Simulation summary

Bi$_4$As$_2$Se$_3$ (P$\bar{3}$m1) | GAM (remark: doubtful: it includes the strain energy of another functional's geometry) | enthalpy of formation: -0.02 eV atom⁻¹
HfTaCoSi$_2$ (I$\bar{4}$m2) | SevenNet-0 (machine-learned potential) | enthalpy of formation: -0.54 eV atom⁻¹
CaYSe$_2$ (R$\bar{3}$m) | DFT (LDA) (remark: doubtful: it includes the strain energy of another functional's geometry) | enthalpy of formation: -2.01 eV atom⁻¹
LaFeCo (Imma) | DFT (PBEsol) (remark: doubtful: it relaxed to a cell whose proportions differ from the given one's by over 8%) | enthalpy of formation: 0.01 eV atom⁻¹